First-principles data

At the HSE06 level, TaNb3P2N2 [Cm, monoclinic] shows a mixing energy relative to TaNb3P4 and TaNb3N4 in the Cm structure of 279.8 meV per atom.

At the PBEsol level, MgLa2 [Cmcm, orthorhombic] (+1% (001) biaxial strain) shows an average DOS within approximately ±0.2 eV of the Fermi level of 1.149 states/eV per atom, an elastic strain energy of 1.361 meV per atom and a mean in-plane stress σ∥ (positive = tensile) of 0.611 GPa.

At the BEEF-vdW level, Ba5SrTe2Se4 [C2/m, monoclinic] shows a calculated direct gap Eg,dir of 1.998 eV.

According to PBEsol, Sc4Ta4Sn3Ge [I4mm, tetragonal] has a min. optical phonon freq. at Γ (imag. as negative) of 68.43 cm-1.

At the optB88-vdW level, LaRh2GeP [I4mm, tetragonal] shows a ΔEf of -1.0 eV atom⁻¹.

According to PBEsol, CaIn2SnO6 [R3, rhombohedral] ((10-10) biaxial strain, ε∥ = +1.5%, ε⊥ = 0) (remark: without LO-TO splitting) has a highest phonon wavenumber at q = 0 (without LO–TO splitting) of 569 cm-1.

At the PBEsol level, Rb2MgSiSe4 [I-42m, tetragonal] (constrained to the Rb2MgSiS4 lattice) shows a min. optical phonon freq. at Γ (imag. as negative) of 69.69 cm-1.

At the PET-OMat-S (machine-learned potential) level, YCuMg5 [P4/mmm, tetragonal] shows a min. optical phonon freq. at Γ (imag. as negative) of 104.5 cm-1.

According to r2SCAN, La2InGa3Al4 [Amm2, orthorhombic] (ε_[001] = -1.6%, uniaxial) has a volume of 21 Å³/atom.

At the HSE06 level, Hf2MoPd [P4/mmm, tetragonal] shows a calculated band gap of 0.0 eV.

According to r2SCAN, LaYPdCu [Amm2, orthorhombic] has a calculated band gap of 0.0 eV.

According to PBEsol+DMFT, FeMn3Al2 [P4/mmm] has a calculated band gap of 0.0 eV.

According to r²SCAN+D3(BJ), 2H-TaS2 [P63/mmc, hexagonal] (ε_[1-100] = -1.5%, uniaxial) has an average transverse strain of 0.329 %.

At the HSE06 level, SbTe5 [P2/m, monoclinic] (+2% (001) biaxial strain) shows an elastic strain energy of 3.146 meV per atom and a mean in-plane stress σ∥ (positive = tensile) of 0.810 GPa.

At the r2SCAN level, ZnCdSSe [Cm] (at 0.5 GPa) shows a min. optical phonon freq. at Γ (imag. as negative) of 40.39 cm-1, a ⟨ε∞⟩ of 5.880 and a directionally averaged long-wavelength refractive index of 2.425.

At the r²SCAN+D3(BJ) level, Ti2SiPTe2 [P-4m2, tetragonal] (constrained to the Hf2SiPTe2 lattice) shows an average DOS within approximately ±0.2 eV of the Fermi level of 0.311 states/eV per atom.

At the PBEsol level, Li2InGaS3Se [P1, triclinic] shows a static εr of 8.

According to optB86b-vdW, TiMoN [P4/nmm, tetragonal] has an average DOS within approximately ±0.2 eV of the Fermi level of 0.632 states/eV per atom.

At the LDA level, VTe2 [P-3m1, trigonal] (sheared by +3.6% between the [1-100] and [0001] axes) (remark: doubtful) shows a min. optical phonon freq. at Γ (imag. as negative) of 109.3 cm-1.

At the AM05 level, RuGe [R-3m, rhombohedral] (constrained to the PtGe lattice) shows an average DOS within approximately ±0.2 eV of the Fermi level of 1.260 states/eV per atom and a mean Fermi velocity ⟨vF⟩ of 2.695 10⁵ m/s.

At the LDA level, InAl2AsSb2 [P3m1] (remark: without LO-TO splitting) shows a highest phonon wavenumber at q = 0 (without LO–TO splitting) of 329 cm-1.

At the evGW@r²SCAN level, InB3N3P [R3m, rhombohedral] shows a calculated band gap of 1.4 eV.

At the PBEsol level, ordered Hf0.75Zr0.25O2 [Pm, monoclinic] shows a reciprocal of the direction-averaged inverse hole effective mass of 1.052 m_e, an isotropic shear modulus μ (Hill approximation) of 103.5 GPa, a Hill-averaged Young's modulus of 273.3 GPa, a highest Γ-point phonon frequency of the simulation cell of 687.0 cm-1, a mixing energy relative to HfO2 and ZrO2 in the Pnma structure of 0.184 meV per atom and a νH of 0.320.

At the PBEsol level, BSi2Bi [I-42d] shows a ΔEf of 0.3 eV atom⁻¹.